rhombohedral Sr2As (R-3m); r2SCAN meta-GGA; r2SCAN square-wire resistivity ρ (w = 8 nm, T = 300 K) 79.9 uOhm cm
tetragonal Mg2IrH2 (I4/mmm); r2SCAN meta-GGA; r2SCAN square-wire resistivity ρ (w = 8 nm, T = 300 K) 40.2 uOhm cm
rhombohedral Li3Ga2 (R-3m); r2SCAN meta-GGA; r2SCAN square-wire resistivity ρ (w = 8 nm, T = 300 K) 27.1 uOhm cm
cubic Os2HfAl (Fm-3m); r2SCAN meta-GGA; r2SCAN square-wire resistivity ρ (w = 8 nm, T = 300 K) 29.3 uOhm cm